{"compound": "YCo2Si2", "space_group": "I4/mmm", "method": "DFT-r2SCAN", "Drude plasma frequency [eV]": 4.1, "rms Fermi velocity [×10⁶ m/s]": 0.47, "sum of the spin-up and spin-down DOS at the Fermi energy [per eV per atom]": 0.42, "λep": 0.17, "transport e-ph coupling strength (λtr)": 0.19, "energy below which phonons contribute 50% of the transport coupling constant λtr [meV]": 24}
{"compound": "VCoGe", "space_group": "F-43m", "method": "DFT-r2SCAN", "remark": "signs depend on the cell's orientation", "ionic contribution to the clamped EO tensor element r41 [pm/V]": -0.85}
{"compound": "monoclinic Gd2W3O12", "system": "evaluated at temperature T = 600 K", "method": "DFT-r2SCAN", "50% quantile of the κL-weighted phonon frequency distribution [1/cm]": 42, "90% quantile of the κL-weighted phonon frequency distribution [1/cm]": 447}
{"compound": "CsVN2", "space_group": "Fd-3m", "system": "at 300 K", "method": "DFT-r2SCAN", "50% quantile of the κL-weighted phonon frequency distribution [1/cm]": 217, "90% quantile of the κL-weighted phonon frequency distribution [1/cm]": 366}
{"compound": "Ag2Cr3SbS8", "space_group": "R-3m", "method": "DFT-r2SCAN", "shortest Ag–S bond length [angstrom]": 2.42, "shortest Cr–S bond length [angstrom]": 2.42, "shortest Sb–S bond length [angstrom]": 2.55}
{"compound": "SrGa2As2O7", "space_group": "R32", "method": "DFT-r2SCAN", "Kurtz–Perry effective second-harmonic generation coefficient dKP [pm/V]": 1.54, "largest second-harmonic generation d coefficient for all-parallel polarisations [pm/V]": 2.23, "nonlinear optical Miller delta δM [pm/V]": 0.173}
{"compound": "Ba3Zr2O7", "space_group": "I4/mmm", "system": "electrons", "method": "r2SCAN with spin–orbit coupling", "thermopower at 900 K for a doping level of 1e+18 cm⁻³ [μV/K]": -616, "thermopower at 900 K for a doping level of 1e+19 cm⁻³ [μV/K]": -418, "thermopower at 900 K for a doping level of 1e+20 cm⁻³ [μV/K]": -228, "thermopower at 900 K for a doping level of 1e+21 cm⁻³ [μV/K]": -97}
{"compound": "zincblende BAs", "method": "DFT-r2SCAN", "specific heat c at T = 300 K [kJ/(kg K)]": 0.401}
{"compound": "ZnSnF6", "space_group": "R-3", "system": "valence-band holes", "method": "r2SCAN with spin–orbit coupling", "thermopower at 600 K for a doping level of 1e+18 cm⁻³ [μV/K]": 842, "thermopower at 600 K for a doping level of 1e+19 cm⁻³ [μV/K]": 644, "thermopower at 600 K for a doping level of 1e+20 cm⁻³ [μV/K]": 445, "thermopower at 600 K for a doping level of 1e+21 cm⁻³ [μV/K]": 245}
{"compound": "KTbS2", "space_group": "R-3m", "system": "valence-band holes", "method": "r2SCAN with spin–orbit coupling", "thermopower at 300 K for a doping level of 1e+18 cm⁻³ [μV/K]": 499, "thermopower at 300 K for a doping level of 1e+19 cm⁻³ [μV/K]": 307, "thermopower at 300 K for a doping level of 1e+20 cm⁻³ [μV/K]": 154, "thermopower at 300 K for a doping level of 1e+21 cm⁻³ [μV/K]": 49}
{"compound": "Na2NpPuN4", "space_group": "P2/m", "system": "at 600 K", "method": "DFT-r2SCAN", "ω at 50% κph accumulation (100 nm grains) [1/cm]": 78, "ω at 90% κph accumulation (100 nm grains) [1/cm]": 242}
{"compound": "CuAl", "space_group": "Pnma", "method": "DFT-r2SCAN", "single-axis rms displacement u_rms (Cu, 298 K) [angstrom]": 0.088, "single-axis rms displacement u_rms (Al, 298 K) [angstrom]": 0.087}
{"compound": "NiP2Se6", "space_group": "C2", "method": "r2SCAN with spin–orbit coupling", "remark": "The undoped crystal's own electrons and holes change the coefficient by 10 μV/K or more up to 10¹⁸ per cm³ at 300 K, up to 10²⁰ at 600 K and up to 10²¹ at 900 K, and the second set's often at heavier doping and lower temperature too. Those values, of which some even have their sign reversed, hang on the gap, and on giving electrons and holes the same relaxation time. r2SCAN usually makes a gap too narrow. HSE06 gives these bands a gap of 0.56 eV", "S (undoped, third-best conducting axis, 300 K) [μV/K]": -405, "S (undoped, third-best conducting axis, 600 K) [μV/K]": -272, "S (undoped, third-best conducting axis, 900 K) [μV/K]": -199}
{"compound": "Mo3S4", "space_group": "R-3", "method": "DFT-r2SCAN", "per cent change in a-axis length for a unit-cell volume change of 1 per cent": 0.34, "Δc/c (%) per 1% ΔV/V": 0.33}
{"compound": "MgZn2Se3", "space_group": "Cc", "method": "DFT-r2SCAN", "index of refraction for b-polarized light": 2.354, "index of refraction (polarization at polar angle 73° from z, azimuth 0° from x)": 2.355, "index of refraction (polarization at polar angle 17° from z, azimuth 180° from x)": 2.365}
{"compound": "SbO2F", "space_group": "Cc", "method": "DFT-r2SCAN", "remark": "signs depend on the cell's orientation", "ionic contribution to the clamped EO tensor element r31 [pm/V]": -0.30, "ionic contribution to the clamped EO tensor element r11 [pm/V]": -0.16, "ionic contribution to the clamped EO tensor element r33 [pm/V]": -0.06, "ionic contribution to the clamped EO tensor element r53 [pm/V]": 0.60, "ionic contribution to the clamped EO tensor element r21 [pm/V]": -0.35, "ionic contribution to the clamped EO tensor element r62 [pm/V]": 1.02}